Simulation summary

Task: estimate the HSE06 result for C on O's site next to Sn on Ga's site in β-Ga2O3 (space group C2/m) (charge 0, spin 1/2, on the Ga site with 6 O at a mean 2.00 Å and the O site with 3 Ga at a mean 1.87 Å, about Cs symmetry, nucleus: O with 3 Ga at 1.86 to 1.95 Å, 2.99 Å from the atom with the most spin, mean of 2 alike) (remark: this charge is never the stable one).
Answer: smallest-magnitude principal value of the ¹⁷O hyperfine tensor -3.73 MHz, ¹⁷O HFC principal value A_ii (second largest in magnitude) -3.89 MHz, largest-magnitude principal value of the ¹⁷O hyperfine tensor -11.0 MHz and core correction A_1c to the ¹⁷O Fermi-contact hyperfine coupling 1.66 MHz

Q: What does HSE06 give for an As–vacancy defect pair (AsGe–VO) in rutile germanium(IV) oxide (space group #136) (charge 0, spin 1/2, about Cs symmetry, nucleus: O with 2 Ge at 1.84 to 1.85 Å and 1 As at 2.00 Å, 3.49 Å from the atom with the most spin, mean of 2 alike) (remark: this charge is never the stable one)?
A: The smallest-magnitude principal value of the ¹⁷O hyperfine tensor is -14.8 MHz, the ¹⁷O HFC principal value A_ii (second largest in magnitude) is -15.3 MHz, the largest-magnitude principal value of the ¹⁷O hyperfine tensor is -23.5 MHz and the core correction A_1c to the ¹⁷O Fermi-contact hyperfine coupling is 1.93 MHz.

Task: estimate the HSE06 result for a Hf–Zn defect pair (HfAl–ZnAl) in corundum (aluminum(III) oxide) (charge +1, spin 1/2, about C1 symmetry, nucleus: O with 4 Al at 1.86 to 1.99 Å, 2.4 Å from the atom with the most spin) (remark: HSE06, which gave the structure, may spread the hole too far).
Answer: smallest-magnitude principal value of the ¹⁷O hyperfine tensor 2.97 MHz, ¹⁷O HFC principal value A_ii (second largest in magnitude) 3.07 MHz, largest-magnitude principal value of the ¹⁷O hyperfine tensor -42.3 MHz and core correction A_1c to the ¹⁷O Fermi-contact hyperfine coupling 12.5 MHz

Q: What does HSE06 give for a vacancy of O next to a vacancy of Y in cubic Y2O3 (space group Ia-3) (charge -2, spin 1/2, on the Y site with 6 O at a mean 2.28 Å, about C1 symmetry, nucleus: O with 4 Y at 2.23 to 2.38 Å, 2.25 Å from the atom with the most spin)?
A: The smallest-magnitude principal value of the ¹⁷O hyperfine tensor is -7.57 MHz, the ¹⁷O HFC principal value A_ii (second largest in magnitude) is -7.63 MHz, the largest-magnitude principal value of the ¹⁷O hyperfine tensor is -11.8 MHz and the core correction A_1c to the ¹⁷O Fermi-contact hyperfine coupling is 0.95 MHz.

Q: What does HSE06 give for a Pt-on-Mg substitution (PtMg) in MgO (magnesium monoxide) (charge +1, spin 1/2, about D4h symmetry, nucleus: O with 1 Pt at 2.06 Å and 5 Mg at 2.13 to 2.18 Å, 2.06 Å from the atom with the most spin, mean of 4 alike)?
A: The smallest-magnitude principal value of the ¹⁷O hyperfine tensor is -5.84 MHz, the ¹⁷O HFC principal value A_ii (second largest in magnitude) is -6.00 MHz, the largest-magnitude principal value of the ¹⁷O hyperfine tensor is -14.2 MHz and the core correction A_1c to the ¹⁷O Fermi-contact hyperfine coupling is 1.37 MHz.

Q: What does HSE06 give for a Zr-on-Hf substitution (ZrHf) in orthorhombic HfO₂ (hafnium(IV) oxide) (space group #29) (charge -1, spin 1/2, about C1 symmetry, nucleus: O with 3 Hf at 2.12 to 2.24 Å and 1 Zr at 2.22 Å, 2.22 Å from the atom with the most spin) (remark: the electron may be partly the host's own)?
A: The smallest-magnitude principal value of the ¹⁷O hyperfine tensor is -0.41 MHz, the ¹⁷O HFC principal value A_ii (second largest in magnitude) is 0.57 MHz, the largest-magnitude principal value of the ¹⁷O hyperfine tensor is -16.3 MHz and the core correction A_1c to the ¹⁷O Fermi-contact hyperfine coupling is 3.10 MHz.

Task: estimate the HSE06 result for Na on Sr's site next to Na on Sr's site in tetragonal SrTiO3 (space group I4/mcm) (charge -1, spin 1/2, about C1 symmetry, nucleus: O with 2 Ti at 1.90 to 1.98 Å and 2 Sr at 2.69 to 2.73 Å, 2.72 Å from the atom with the most spin, mean of 2 alike) (remark: this charge is never the stable one; some of the distortion may be the host's own).
Answer: smallest-magnitude principal value of the ¹⁷O hyperfine tensor 0.28 MHz, ¹⁷O HFC principal value A_ii (second largest in magnitude) 0.46 MHz, largest-magnitude principal value of the ¹⁷O hyperfine tensor -26.4 MHz and core correction A_1c to the ¹⁷O Fermi-contact hyperfine coupling 7.66 MHz

Task: estimate the HSE06 result for a La–vacancy defect pair (LaHf–VO) in HfZrO₄ (hafnium zirconate) (space group #7) (polar orthorhombic phase, Hf and Zr in alternate (001) planes, charge +2, spin 1/2, on the O site with 2 Hf and 1 Zr at a mean 2.11 Å, about C1 symmetry, nucleus: O with 2 Hf at 2.05 to 2.12 Å and 1 Zr at 2.16 Å, 2.68 Å from the atom with the most spin) (remark: the defect's images may have set the spin's place).
Answer: smallest-magnitude principal value of the ¹⁷O hyperfine tensor 0.47 MHz, ¹⁷O HFC principal value A_ii (second largest in magnitude) 0.67 MHz, largest-magnitude principal value of the ¹⁷O hyperfine tensor -21.1 MHz and core correction A_1c to the ¹⁷O Fermi-contact hyperfine coupling 6.01 MHz